Simulation summary

MgNiCuZn [F-43m] | DFT (LDA) | second-order elastic constant C44: 107.2 GPa | VRH Poisson's ratio: 0.331
double perovskite Ba2ScNbO6 [Fm-3m] | DFT (r2SCAN) | atomic volume: 14 Å³/atom
Hg2Zn3S3Te2 [Cm] | DFT (r2SCAN) | E_f: -0.5 eV atom⁻¹
In2Al2PBi3 [P3m1] | PET-MAD-S 1.6 (machine-learned potential) (remark: without LO-TO splitting) | ω_max(Γ): 402 cm^-1
Rh2AuZn3 [Cmmm] | hybrid DFT (HSE06) | atomic volume: 14 Å³/atom
Cs2ZnF4 [I4/mmm] | DFT (r2SCAN) (remark: doubtful: two programs disagree under PBEsol) | hole eff. mass (directional harmonic avg.): 4.983 m0
SeS [P1], -1.5% biaxial strain in the (010) plane | r²SCAN+D3(BJ) (remark: doubtful: it relaxed to a cell whose proportions differ from the given one's by over 8%) | atomic volume: 26 Å³/atom
H2As2ZrO6 [P-3m1] | rVV10 (remark: without LO-TO splitting) | ω_max(Γ): 2186 cm^-1
AgGeSb [P63mc], on the lattice of NaGeSb | DFT-PBEsol | calculated band gap: 0.0 eV
In3Te4 [R-3m], +1.5% axial strain in the [1-100] direction | HISS+SOC | calculated band gap: 0.0 eV
LuRuIn5 [P4/mmm] | SCAN | atomic volume: 22 Å³/atom
PtPdAl2 [Fm-3m] | SevenNet-l3i5 (machine-learned potential) | second-order elastic constant C11: 135.7 GPa | second-order elastic constant C12: 173.3 GPa | second-order elastic constant C44: 39.72 GPa
CaLuS2 [P4/mmm] | DFT (r2SCAN) | electronic DOS in a window of about ±0.2 eV centered on the Fermi energy: 0.252 states/eV per atom | mean carrier speed at the Fermi energy: 8.768 10⁵ m/s | intraband plasma frequency ωp (isotropic average): 5.194 eV | bare in-plane plasma frequency ωp,ab: 5.290 eV | free-carrier plasma energy in the c direction: 4.995 eV | orientationally averaged ρλ figure of merit: 16.78 10⁻¹⁶ Ω m²
CdZnSi2SbP3 [P1], at a pressure of 6 GPa | RS-DDH | calculated lowest direct band-gap energy E_dir: 1.388 eV
8H-ZnS, ε_biax = -2.4% in the (10-10) plane | hybrid DFT (HSE06) | wavenumber of the lowest-lying optical phonon at the Brillouin zone centre (negative if imaginary): 32.35 cm^-1
SnGe2Si5 [Pmm2] | DFT-PBEsol (remark: without LO-TO splitting) | ω_max(Γ): 460 cm^-1